Simulation summary

When Ni₇Cu₃ [C2/m] is calculated with r²SCAN, the net magnetization is 0.39 μB per atom. In the lab, Cu0.3Ni0.7 (alloy) shows a saturation moment per atom of 0.17 μB (150 K, 23.4 nm thick film, at 4.5 kOe, polarized neutron reflectometry).
When LaTi2FeO6 [R3] is calculated with r²SCAN, the net magnetization is 0.30 μB per atom.
When V₂SnO₆ [P-31m] (FM) is calculated with WC, the net magnetization is 0.21 μB per atom.
When TlRuCrO₆ [P-31m] is calculated with r²SCAN, the net magnetization is 0.50 μB per atom.
We ran HSEsol on MnFe₂PdNi₂ [P4mm] (remark: doubtful: it relaxed to a cell whose proportions differ from the given one's by over 8%) and found that its net magnetization is 2.15 μB per atom.
When Ru2Co5 [R-3m] is calculated with r²SCAN, the net magnetization is 1.43 μB per atom.
We ran r²SCAN on Ti2CrCN2 [Fmm2] (at 8 GPa) and found that its net magnetization is 0.00 μB per atom.
We ran WC on CrNi₆Bi [P4/mmm] and found that its net magnetization is 0.32 μB per atom.
When Ba₂MnGa₂O₆ [R-3m] (at a pressure of 5 GPa) is calculated with GGA-PBEsol, the net magnetization is 0.27 μB per atom.
We ran AM05 on Co₂In [P6₃/mmc] and found that its net magnetization is 0.85 μB per atom.
We ran HSE on MoCo5 [Cmmm] (remark: doubtful: it relaxed to a cell whose proportions differ from the given one's by over 8%) and found that its net magnetization is 1.77 μB per atom.
When CrCo [Pm-3m] is calculated with DFT-LDA (remark: doubtful), the net magnetization is 1.42 μB per atom.
When a sheet of VOCl (biaxial strain ε_∥ = +2.4%) is calculated with WC, the net magnetization is 0.67 μB per atom.
When V₂MnSn₅Si [C2] (biaxial ε_∥ = +1.2%, (001) plane) is calculated with r²SCAN, the net magnetization is 0.63 μB per atom.
We ran GGA-PBEsol on Hf₂TiVO₈ [Pmmm] and found that its net magnetization is 0.08 μB per atom.
When V₄O₉ [Pnma] (+0.5% axial strain in the [010] direction) is calculated with HSE (remark: doubtful: the cell isn't fully relaxed), the net magnetization is 0.15 μB per atom.